{"formula": "trigonal Sr₃Si₅ (strontium silicide)", "sg": "P31m", "case": "neutral Si vacancy defect (Vac_Si) (8-fold site), 48-atom cell", "xc": "TASK", "DOS near E_F (about ±0.4 eV) [states/eV per atom]": 0.217}
{"formula": "VS2", "sg": "Cmce", "xc": "mBEEF", "DOS near E_F (about ±0.4 eV) [states/eV per atom]": 0.267, "spin polarization ratio near the Fermi energy [%]": -45.69, "maximum atom-resolved spin moment [μ_B]": 1.098}
{"formula": "orthorhombic Ca₂Ru₂O₇ (calcium ruthenium oxide)", "sg": "Imma", "case": "neutral Ru vacancy defect (Vac_Ru) (site 1 of 2), 44-atom cell", "xc": "DFT-r2SCAN", "remark": "doubtful", "DOS near E_F (about ±0.4 eV) [states/eV per atom]": 0.337, "spin polarization ratio near the Fermi energy [%]": 39.48, "total spin magnetic moment of the cell [μ_B]": 8.005, "maximum atom-resolved spin moment [μ_B]": 1.690}
{"formula": "tetragonal NbRh intermetallic", "sg": "P4/mmm", "case": "Nb-site Mn (Mn_Nb), 1 in 16", "xc": "AM05", "DOS near E_F (about ±0.4 eV) [states/eV per atom]": 0.791}
{"formula": "tetragonal Ta₄W₅Mo intermetallic", "sg": "P4/mmm", "case": "Ta-site Zr (Zr_Ta) (site 1 of 2), 1 in 16", "xc": "r2SCAN+SOC", "DOS near E_F (about ±0.4 eV) [states/eV per atom]": 0.627}
{"formula": "monoclinic AgBiF₅ (silver bismuth fluoride)", "sg": "C2/c", "case": "Ag-site Cu (Cu_Ag), 1 in 4", "xc": "DFT-HSE06", "remark": "doubtful: the cells may be in different spin or electronic states, so their differences needn't come from the stated change", "DOS near E_F (about ±0.4 eV) [states/eV per atom]": 0.000}
{"formula": "cubic V₆GeSb", "sg": "Pm3̄", "case": "Sb-site Si (Si_Sb), 1 in 4", "xc": "DFT-HSE06", "DOS near E_F (about ±0.4 eV) [states/eV per atom]": 0.715}
{"formula": "cubic YRuGa₃ intermetallic", "sg": "Pm3̄m", "case": "Ga-site Zn (Zn_Ga) (10-fold site), 1 in 18", "xc": "HISS", "DOS near E_F (about ±0.4 eV) [states/eV per atom]": 0.322}
{"formula": "tetragonal zirconium monosulfide (ZrS)", "sg": "P4/nmm", "xc": "r2SCAN+D3(BJ)-ATM", "DOS near E_F (about ±0.4 eV) [states/eV per atom]": 0.569}
{"formula": "orthorhombic NbTe₅ (niobium telluride)", "sg": "Cmcm", "case": "Nb-site Hf (Hf_Nb), 1 in 6", "xc": "TM", "remark": "doubtful: the cells may differ in a second way, such as a distortion that only some of them made, so their differences needn't come from the stated change", "DOS near E_F (about ±0.4 eV) [states/eV per atom]": 0.367}
{"formula": "cubic NbIrCu₄ intermetallic", "sg": "F4̄3m", "case": "Cu-site Zn (Zn_Cu), 1 in 16", "xc": "DFT-HSE06", "DOS near E_F (about ±0.4 eV) [states/eV per atom]": 0.284}
{"formula": "Mo3VSe8", "sg": "Pmm2", "xc": "DFT (LDA)", "DOS near E_F (about ±0.4 eV) [states/eV per atom]": 0.360}
{"formula": "orthorhombic Pt₅AgZn₆ intermetallic", "sg": "Cmmm", "case": "neutral Pt vacancy defect (Vac_Pt) (site 3 of 3), 36-atom cell", "xc": "HISS", "DOS near E_F (about ±0.4 eV) [states/eV per atom]": 0.174}
{"formula": "ZrW6B7", "sg": "C2/c", "case": "far pair", "xc": "r2SCAN+SOC", "DOS near E_F (about ±0.4 eV) [states/eV per atom]": 0.340}
{"formula": "tetragonal PtAg₃ intermetallic", "sg": "I4/mmm", "case": "Ag-site Cu (Cu_Ag) (site 1 of 2), 1 in 24", "xc": "DFT-r2SCAN", "DOS near E_F (about ±0.4 eV) [states/eV per atom]": 0.270}
{"formula": "CsCl-type PdAl", "case": "Pd-site Bi (Bi_Pd), 1 in 16", "xc": "DFT-r2SCAN", "DOS near E_F (about ±0.4 eV) [states/eV per atom]": 0.275}
{"formula": "hexagonal LaCo₄B (lanthanum cobalt boride)", "sg": "P6/mmm", "case": "La-site Ba (Ba_La) (20-fold site), 1 in 6", "xc": "DFT-HSE06", "remark": "doubtful: the cells may be in different spin or electronic states, so their differences needn't come from the stated change", "DOS near E_F (about ±0.4 eV) [states/eV per atom]": 0.407, "spin polarization ratio near the Fermi energy [%]": -26.68, "total spin magnetic moment of the cell [μ_B]": 30.94, "maximum atom-resolved spin moment [μ_B]": 1.952}
{"formula": "trigonal Ba₃ScPb₂O₉ (barium scandium lead oxide)", "sg": "P3̄m1", "case": "Pb-site Cd (Cd_Pb), 1 in 4", "xc": "DFT-r2SCAN", "DOS near E_F (about ±0.4 eV) [states/eV per atom]": 0.708}
{"formula": "PdCu3N", "sg": "Pm-3m", "xc": "DFT-PBEsol", "DOS near E_F (about ±0.4 eV) [states/eV per atom]": 0.130}
{"formula": "monoclinic Ru₂Pt₅AgAl₇ intermetallic", "sg": "Cm", "case": "neutral Pt vacancy defect (Vac_Pt) (site 5 of 5), 45-atom cell", "xc": "DFT-HSE06", "DOS near E_F (about ±0.4 eV) [states/eV per atom]": 0.353}
{"formula": "Ti2InS", "sg": "R3m", "case": "O substituting for S, 1 in 7", "xc": "MS0", "DOS near E_F (about ±0.4 eV) [states/eV per atom]": 0.647}
{"formula": "cubic CaYPt₂ intermetallic", "sg": "Fm3̄m", "case": "Pt-site Al (Al_Pt), 1 in 16", "xc": "DFT (LDA)", "DOS near E_F (about ±0.4 eV) [states/eV per atom]": 0.475}
{"formula": "monoclinic Au₃Ag₂In₃ intermetallic", "sg": "C2/m", "case": "neutral Au on the In site (Au_In) (next to 3 Ag, 5 Au and 2 In), 24-atom cell", "xc": "DFT-r2SCAN", "DOS near E_F (about ±0.4 eV) [states/eV per atom]": 0.306}
{"formula": "triclinic Mo₂V₂S₅Se₃", "sg": "P1", "xc": "r2SCAN+D3(BJ)", "remark": "doubtful: a missing or small moment may come from starting with too little spin, or none", "DOS near E_F (about ±0.4 eV) [states/eV per atom]": 0.529}